Simulation summary

* CsAgF₂ (Cmcm): r2SCAN+SOC VB spin splitting 0.00 meV, linear-in-k valence-band spin-splitting parameter 0.00 eV Å, conduction-band spin splitting Δc 0.00 meV, conduction-band spin-splitting coefficient α 0.00 eV Å
* AgPaI₆ (C2/m): r2SCAN+rVV10 calculated direct band gap with SOC 0.77 eV
* C11H21AlO6 (P-1): r2SCAN+rVV10 EFG tensor eigenvalue Vzz for Al -5.78 ×10²¹ V/m², Al-site field-gradient asymmetry parameter 0.81, Al quadrupolar coupling magnitude 20.5 MHz, highest NQR transition frequency for Al 5.59 MHz
* MoCo₂Rh (Amm2): r2SCAN meta-GGA density of states at the Fermi energy 0.59 per eV per atom
* Rb₄YNp₃O₁₂ (Im-3m): r2SCAN meta-GGA hull distance 20 meV atom⁻¹, cohesion energy 5.68 eV per atom, density 6.97 g cm⁻³, heat of formation with spin-orbit effects included -3.003 eV per atom
* ScTaCo2 (P4/mmm): r2SCAN meta-GGA atomic volume 15.1 Å³/atom
* La2Mg4IrAg (Amm2): r2SCAN meta-GGA intensity reflection coefficient at 450 nm 57 %, intensity reflection coefficient at 550 nm 58 %, intensity reflection coefficient at 633 nm 60 %, intensity reflection coefficient at 650 nm 60 %
* Hf₄MnCo₃ (Pmmm): r2SCAN meta-GGA density of states at the Fermi energy including spin-orbit interaction 0.36 per eV per atom, atomization energy per atom with SOC 5.47 eV per atom
* Ag₂SbS₃ (Imm2), 121Sb Mössbauer resonance: r2SCAN+rVV10 isomer shift at Sb nuclei (InSb standard) -2.08 mm/s, nuclear quadrupole coupling constant of antimony -4.95 mm/s, EFG tensor eigenvalue Vzz for Sb 11.3 ×10²¹ V/m², Sb-site field-gradient asymmetry parameter 0.97
* La₅Ga₃ (P4/ncc): r2SCAN meta-GGA occupation n_5d per La atom 2.1, centroid of the occupied La 5d PDOS (EF = 0) -1.32 eV, occupation n_4f per La atom 0.1, centroid of the occupied La 4f PDOS (EF = 0) -0.81 eV, occupation n_4s per Ga atom 1.2, centroid of the occupied Ga 4s PDOS (EF = 0) -5.77 eV
* Ba3Pt2Ag3 (Cmcm): r2SCAN meta-GGA plasma frequency 2.23 eV, Fermi velocity vF (rms) 4.51 ×10⁵ m/s, ρ0λ product 47.3 ×10⁻¹⁶ Ω m², smallest intraband plasma frequency 1.86 eV, ωp,max 2.60 eV, figure of merit ρλ along the optimal transport axis 34.3 ×10⁻¹⁶ Ω m²
* Cs₂LiLaI₆ (P-3m1): r2SCAN+rVV10 iodine 5p band centre (filled states only, valence band top at zero) -1.22 eV
* BaFeNpO5 (C2/c): r2SCAN+U effective DOS Nv (T = 300 K) 5.8e+20 cm^-3, separation of the two highest valence bands in the VBM spin channel 0.00 eV, splitting between the highest spin-up and highest spin-down valence states 0.89 eV
* HoAuO₃ (P2₁/m): r2SCAN meta-GGA energy spacing of the two uppermost valence bands 0.47 eV
* TlTbSe₂ (R-3m): r2SCAN+rVV10 electron effective mass 0.71 mₑ
* MnB4O7 (Cmcm): GW (G0W0@r2SCAN) calculated energy gap 7.93 eV